Formula & Case & Theory & Remark & Result \\
\hline
a-InGaZnO (In:Ga:Zn = 2:2:1) & O atom (bonded to 1 In, 1 Ga and 1 Zn at 1.82 to 2.08 Å), defect-free, melt-quenched sample 5 & r2SCAN with semicore states & such values missed their lab check; a learned potential made the glass & C_Q(¹⁷O) 4.95 MHz \\
a-InGaZnO (In:Ga:Zn = 1:1:2) & O atom (bonded to 1 Ga and 2 Zn; 2.85 Å from the defect) at an O vacancy holding two H (charge +2; as one H on metal and a hydroxyl; the missing O was bonded to 1 In and 3 Zn; nearest metals Zn at 2.0 Å, Zn at 2.0 Å, In at 2.1 Å, Zn at 2.4 Å and Zn at 3.6 Å) & LAK on r2SCAN geometries & such values missed their lab check; a learned potential made the glass & C_Q(¹⁷O) 5.02 MHz \\
a-InGaZnO (In:Ga:Zn = 1:3:2) & O atom (bonded to 1 In, 1 Ga and 1 Zn at 1.83 to 2.20 Å), defect-free, melt-quenched sample 4 & HSE06 on r2SCAN geometries & such values missed their lab check; a learned potential made the glass & C_Q(¹⁷O) 4.32 MHz \\
a-InGaZnO (In:Ga:Zn = 3:1:2) & O atom (bonded to 2 In and 1 Zn; 2.82 Å from the defect) at interstitial H (charge -1; as H on metal; nearest metals In at 1.7 Å, Ga at 2.9 Å, In at 3.0 Å, In at 3.4 Å and In at 3.4 Å) & LAK on r2SCAN geometries & such values missed their lab check; a learned potential made the glass; usually not the lowest form at this charge & C_Q(¹⁷O) 3.33 MHz \\
a-InGaZnO (In:Ga:Zn = 1:2:1) & O atom (bonded to 1 In, 1 Ga and 1 Zn; 2.57 Å from the defect) at an O vacancy holding two H (charge 0; as two H on metals; the missing O was bonded to 1 In, 2 Ga and 1 Zn; nearest metals Ga at 1.8 Å, Ga at 2.1 Å, In at 2.1 Å, Zn at 2.6 Å and Zn at 3.6 Å) & LAK on r2SCAN geometries & such values missed their lab check; a learned potential made the glass & C_Q(¹⁷O) 4.27 MHz \\
amorphous InGaZnO4 of low density (4.75 g/cm³) & O atom (bonded to 1 Ga and 2 Zn; 3.88 Å from the defect) at an O vacancy holding one H (charge +1; as H on metal; the missing O was bonded to 2 In and 1 Ga; nearest metals Ga at 1.8 Å, In at 2.3 Å, In at 2.7 Å, Zn at 3.2 Å and In at 3.5 Å) & HSE06 on r2SCAN geometries & such values missed their lab check; a learned potential made the glass & C_Q(¹⁷O) 3.87 MHz \\
amorphous In-Ga-Zn oxide (In:Ga:Zn = 3:1:1) & O atom (bonded to 2 In and 1 Zn at 1.90 to 2.15 Å), defect-free, quenched sample 4 & LAK on r2SCAN geometries & such values missed their lab check; a learned potential made the glass & C_Q(¹⁷O) 4.33 MHz \\
a-InGaZnO (In:Ga:Zn = 10:1:1) & O atom (bonded to 2 In and 1 Ga at 1.82 to 2.08 Å), defect-free, melt-quenched sample 2 & r2SCAN & such values missed their lab check; a learned potential made the glass & C_Q(¹⁷O) 4.99 MHz; EFG asymmetry parameter η 0.29 \\
a-InGaZnO (In:Ga:Zn = 4:1:1) & O atom (bonded to 3 In at 2.07 to 2.13 Å), defect-free, melt-quenched sample 2 & r2SCAN with semicore states & such values missed their lab check; a learned potential made the glass & C_Q(¹⁷O) 3.96 MHz \\
a-InZnO (In:Zn = 1:3) & O atom (bonded to 4 Zn; 3.11 Å from the defect) at an O vacancy (charge +2; the missing O was bonded to 2 In and 2 Zn; nearest metals In at 1.6 Å, Zn at 2.8 Å, In at 2.8 Å, Zn at 3.2 Å and Zn at 3.2 Å) & LAK on r2SCAN geometries & such values missed their lab check; a learned potential made the glass; includes a lasting rearrangement of the glass & C_Q(¹⁷O) 2.91 MHz \\
a-InGaZnO (In:Ga:Zn = 2:1:1) & O atom (bonded to 3 In; 3.86 Å from the defect) at interstitial H (charge +1; as a hydroxyl; nearest metals In at 2.7 Å, In at 2.7 Å, In at 2.8 Å, In at 3.2 Å and Ga at 3.4 Å) & r2SCAN & such values missed their lab check; a learned potential made the glass & C_Q(¹⁷O) 4.14 MHz; EFG asymmetry parameter η 0.17 \\
Ga2O3 with an amorphous structure & O atom (bonded to 3 Ga; 3.81 Å from the defect) at an O vacancy (charge 0; the missing O was bonded to 3 Ga; nearest metals Ga at 1.5 Å, Ga at 1.6 Å, Ga at 2.5 Å, Ga at 3.3 Å and Ga at 3.3 Å) & r2SCAN & such values missed their lab check; a learned potential made the glass & C_Q(¹⁷O) 6.13 MHz; EFG asymmetry parameter η 0.24 \\
a-InGaZnO (In:Ga:Zn = 1:4:1) & O atom (bonded to 1 In, 1 Ga and 1 Zn; to 1 In, 1 Ga and 2 Zn without the defect; 3.90 Å from the defect) at interstitial H (charge +1; as a hydroxyl; nearest metals Ga at 2.5 Å, Zn at 2.5 Å, In at 3.0 Å, Ga at 3.4 Å and In at 3.4 Å) & HSE06 on r2SCAN geometries & such values missed their lab check; a learned potential made the glass & C_Q(¹⁷O) 5.52 MHz \\
a-InGaZnO (In:Ga:Zn = 1:3:6) & O atom (neighbours Zn at 1.86 Å (which has 3 O), Zn at 2.00 Å (4 O), Zn at 2.03 Å (4 O), In at 2.17 Å (5 O); 2.91 Å from the defect) at an O vacancy holding one H (charge +1; as H on metal; the missing O was bonded to 1 In and 2 Zn; nearest metals Zn at 1.9 Å, In at 2.1 Å, Zn at 2.4 Å, Zn at 3.0 Å and Zn at 3.0 Å) & HSE06 on r2SCAN geometries & such values missed their lab check; a learned potential made the glass & C_Q(¹⁷O) -2.01 MHz; EFG asymmetry parameter η 0.67 \\
amorphous In-Ga-Zn oxide (In:Ga:Zn = 1:1:4) & O atom (bonded to 1 In and 3 Zn; 2.93 Å from the defect) at an O vacancy holding one H (charge +1; as H on metal; the missing O was bonded to 4 Zn; nearest metals Zn at 2.1 Å, Zn at 2.3 Å, Zn at 2.4 Å, Zn at 2.6 Å and Zn at 3.3 Å) & HSE06 on r2SCAN geometries & such values missed their lab check; a learned potential made the glass; includes a lasting rearrangement of the glass; the sign means little, as η is near 1 & C_Q(¹⁷O) -1.56 MHz \\
amorphous In-Ga oxide (In:Ga = 1:5) & O atom (bonded to 1 In and 2 Ga; 2.72 Å from the defect) at an O vacancy (charge 0; the missing O was bonded to 3 Ga; nearest metals Ga at 1.4 Å, Ga at 1.5 Å, Ga at 2.3 Å, Ga at 2.7 Å and Ga at 3.4 Å) & r2SCAN & such values missed their lab check; a learned potential made the glass; includes a lasting rearrangement of the glass & C_Q(¹⁷O) -6.10 MHz; EFG asymmetry parameter η 0.88 \\
a-GaZnO (Ga:Zn = 2:1) & O atom (neighbours Ga at 1.85 Å (which has 4 O), Ga at 1.90 Å (3 O), Ga at 1.90 Å (4 O); 2.47 Å from the defect) at an O vacancy holding one H (charge +1; as H on metal; the missing O was bonded to 3 Ga; nearest metals Ga at 1.8 Å, Ga at 2.0 Å, Ga at 2.3 Å, Ga at 3.3 Å and Zn at 3.4 Å) & LAK on r2SCAN geometries & such values missed their lab check; a learned potential made the glass & C_Q(¹⁷O) 5.33 MHz; EFG asymmetry parameter η 0.12 \\
a-InGaO (In:Ga = 1:1) & O atom (bonded to 1 In and 2 Ga; 3.13 Å from the defect) at an O vacancy holding one H (charge +1; as H on metal; the missing O was bonded to 2 In and 1 Ga; nearest metals Ga at 1.7 Å, In at 2.1 Å, In at 2.8 Å, Ga at 3.1 Å and Ga at 3.2 Å) & LAK on r2SCAN geometries & such values missed their lab check; a learned potential made the glass & C_Q(¹⁷O) 4.07 MHz \\
a-InGaZnO (In:Ga:Zn = 2:1:3) & O atom (bonded to 2 In and 2 Zn; 3.69 Å from the defect) at interstitial H (charge -1; as a hydroxyl; nearest metals Zn at 2.4 Å, Zn at 2.6 Å, In at 2.7 Å, In at 2.7 Å and Zn at 2.8 Å) & r2SCAN & such values missed their lab check; a learned potential made the glass; it may ionize in a larger cell; metals trap two of the electrons, and in HSE06 such forms are almost never as stable as charge +1; includes a lasting rearrangement of the glass & C_Q(¹⁷O) 3.34 MHz; EFG asymmetry parameter η 0.31 \\
amorphous In-Ga oxide (In:Ga = 3:1) & O atom (bonded to 3 In and 1 Ga at 1.98 to 2.25 Å), defect-free, quenched sample 3 & r2SCAN with semicore states & such values missed their lab check; a learned potential made the glass & C_Q(¹⁷O) -2.48 MHz \\
a-InGaO (In:Ga = 2:1) & O atom (bonded to 2 In and 2 Ga; 2.80 Å from the defect) at an O vacancy holding one H (charge +1; as H on metal; the missing O was bonded to 1 In and 2 Ga; nearest metals Ga at 2.1 Å, Ga at 2.5 Å, In at 3.1 Å, Ga at 3.2 Å and Ga at 3.6 Å) & LAK on r2SCAN geometries & such values missed their lab check; a learned potential made the glass & C_Q(¹⁷O) -1.47 MHz \\
a-InGaZnO (In:Ga:Zn = 5:1:3) & O atom (bonded to 3 In and 1 Zn; 2.40 Å from the defect) at an O vacancy (charge +2; the missing O was bonded to 3 In; nearest metals In at 2.3 Å, In at 2.6 Å, In at 2.6 Å, Zn at 2.9 Å and In at 2.9 Å) & HSE06 on r2SCAN geometries & such values missed their lab check; a learned potential made the glass & C_Q(¹⁷O) 2.03 MHz \\
amorphous Ga-Zn oxide (Ga:Zn = 1:5) & O atom (bonded to 1 Ga and 3 Zn at 1.77 to 2.33 Å), defect-free, quenched sample 2 & HSE06 on r2SCAN geometries & such values missed their lab check; a learned potential made the glass & C_Q(¹⁷O) -3.57 MHz \\
amorphous In-Ga oxide (In:Ga = 1:2) & O atom (bonded to 1 In and 2 Ga at 1.90 to 2.06 Å), defect-free, quenched sample 1 & LAK on r2SCAN geometries & such values missed their lab check; a learned potential made the glass & C_Q(¹⁷O) 4.97 MHz \\